Computed values

With r2SCAN meta-GGA, we obtain for MgGa2S3Te (P1) an enthalpy of formation of -0.95 eV/atom.